DFT results

GGA-PBEsol run on NaTlS (Pnma), (001) surface finished: specific surface energy = 0.2 J/m2
r²SCAN run on PdPtSe2 (P42/m), (121) surface finished: specific surface energy = 0.8 J/m2
r²SCAN run on rutile-type iridium oxide, (110) face finished: specific surface energy = 1.8 J/m2
r²SCAN run on CaCuNiO4 (Pnma, orthorhombic), (201) face finished: specific surface energy = 1.4 J/m2
r²SCAN run on SnGeTe2 (P21/m, monoclinic), (10-1) face finished: specific surface energy = 0.2 J/m2
r²SCAN run on zinc orthovanadate (Cmce, orthorhombic), (130) face finished: specific surface energy = 0.7 J/m2
r²SCAN run on SrMgZnSb2 (P3m1, trigonal), (11-20) face finished: specific surface energy = 0.6 J/m2
r²SCAN run on CuAl2Si2As5 (C2, monoclinic), (11-2) face (remark: may be polar) finished: specific surface energy = 0.8 J/m2
r²SCAN run on Ti7Al (P-6m2), (20-21) surface finished: specific surface energy = 2.1 J/m2
r2SCAN+rVV10 run on PbS2 (Pa-3), (511) surface finished: specific surface energy = 0.4 J/m2
r²SCAN run on Hf3GeN (Cmcm), (130) surface finished: specific surface energy = 1.6 J/m2
GGA-PBEsol run on TiPdSn (P-4m2, tetragonal), (110) face (remark: may be polar) finished: specific surface energy = 1.7 J/m2
r²SCAN run on thorium(IV) phosphide (I-43d, cubic), (100) face (remark: may be polar) finished: specific surface energy = 1.3 J/m2
r²SCAN run on CuGaGeSiP4 (I-4, tetragonal), (116) face (remark: may be polar) finished: specific surface energy = 1.1 J/m2
r²SCAN run on Ag2InGaTe4 (I-4), (102) surface finished: specific surface energy = 0.3 J/m2
r²SCAN run on ErNiZnSi2 (I-4m2, tetragonal), (110) face, spin polarisation off finished: specific surface energy = 1.7 J/m2
r²SCAN run on VMn2Co3Ge3 (Ima2, orthorhombic), (101) face finished: specific surface energy = 1.7 J/m2
r²SCAN run on Zr8Ta3SbO26 (Pnc2, orthorhombic), (001) face finished: specific surface energy = 1.7 J/m2
r²SCAN run on Ca2SmTaO6 (P21, monoclinic), (11-2) face finished: specific surface energy = 1.3 J/m2
r²SCAN run on Sc3ZnAl7Ge (Pmmm, orthorhombic), (112) face finished: specific surface energy = 1.3 J/m2
r²SCAN run on Ta10Ga5GeC2 (P1, triclinic), (1-10) face finished: specific surface energy = 1.9 J/m2
r2SCAN+rVV10 run on CsSb(SO4)2 (P-3, trigonal), (01-11) face finished: specific surface energy = 0.2 J/m2
r²SCAN run on Ra6ThO8 (Fm-3m, cubic), (111) face finished: specific surface energy = 0.6 J/m2
r²SCAN run on BeSi2S (R3m, rhombohedral), (11-26) face (remark: may be polar) finished: specific surface energy = 1.0 J/m2
r²SCAN run on potassium tantalate (Pm-3m, cubic), (310) face finished: specific surface energy = 1.1 J/m2
r2SCAN+rVV10 run on CaSnTe2 (P4/nmm, tetragonal), (001) face finished: specific surface energy = 0.3 J/m2
r²SCAN run on WMoTc2 (Fm-3m, cubic), (311) face finished: specific surface energy = 3.0 J/m2
r²SCAN run on Cs3Ag (Cmcm), (100) surface finished: specific surface energy = 0.1 J/m2
r2SCAN+rVV10 run on Ga3OCl4 (P-1, triclinic), (2-10) face finished: specific surface energy = 0.1 J/m2
r2SCAN+rVV10 run on In2GaN3 (Cmc21, orthorhombic), (110) face finished: specific surface energy = 1.9 J/m2
r²SCAN run on Ta5Sb4 (I4/m, tetragonal), (110) face finished: specific surface energy = 0.8 J/m2
r²SCAN run on Mg2AuGa8 (P4/mmm, tetragonal), (001) face finished: specific surface energy = 0.6 J/m2